First-principles data

Task: estimate the DFT-LDA result for In₆PSb₄As in C2, No. 5 (remark: doubtful: it includes the strain energy of another functional's geometry).
Answer: mixing enthalpy with respect to C222 In₆PAs₅ and C222 In₆PSb₅ 2.550 meV per atom